[HSE06] low quartz (silica), As at the Si position paired with C at the O position (remark: As_Si–C_O(+1) can rearrange into a lower defect; As_Si–C_O can rearrange into a lower defect): (0/+1) donor level above the valence band = 3.00 eV, (0/+1) donor level below the conduction band = 4.79 eV
[HSE06] Mg3WN4 in Pmn21, Al on Mg's site, site 4b at 0.25 0.33 0.5 (remark: further charges may be stable): (0/+1) donor level above the valence band = 4.13 eV, (0/+1) donor level below the conduction band = 0.69 eV, (−1/0) acceptor level above the valence band = 4.78 eV, (−1/0) acceptor level below the conduction band = 0.04 eV
[r²SCAN with HSE06 band edges] monoclinic gallium oxide, As at the Ga position, 4i position, fractional coordinates 0.34, 0, 0.19 (remark: further charges may be stable): (0/+2) transition level above the valence band = 2.86 eV, (0/+2) transition level below the conduction band = 1.32 eV
[HSE06] CaAgSbTe3 in P21/m, interstitial H: (−1/+1) transition level above the valence band = 0.74 eV, (−1/+1) transition level below the conduction band = 0.48 eV
[PBE0] bixbyite In2O3 in Ia-3, S on O's site: (0/+2) transition level above the valence band = 1.92 eV
[DD-RSH-CAM] Ag3AsS4 (silver thioarsenate) in Pmn2_1, Ag self-interstitial: (−1/+1) transition level above the valence band = 1.72 eV, (−1/+1) transition level below the conduction band = 0.25 eV
[HSE06] Hf3O3N2 in Cm, Cl at the O position, at (0.91, 0, 0.82), Wyckoff 2a: (0/+1) donor level above the valence band = 3.47 eV, (0/+1) donor level below the conduction band = 1.07 eV, (−1/0) acceptor level above the valence band = 3.73 eV, (−1/0) acceptor level below the conduction band = 0.81 eV
[HSE06] Nb2MoO8 in P1, Tm on Nb's site, site 1a at 0.37 0.13 0.26 (remark: 4f levels left out): (+1/+2) double donor level above the valence band = 0.52 eV, (+1/+2) double donor level below the conduction band = 2.78 eV